{"compound": "chalcopyrite lithium indium telluride", "experiment": "band gap 1.5 eV (tetragonal, direct)", "method": "HSE06 hybrid DFT", "calculated least direct gap [eV]": 2.31}
{"compound": "thallium(I) iodide", "space_group": "R-3, No. 148", "experiment": "TlI (Cmcm): band gap 2.8 eV", "method": "HSE06 hybrid DFT", "calculated least direct gap [eV]": 2.75}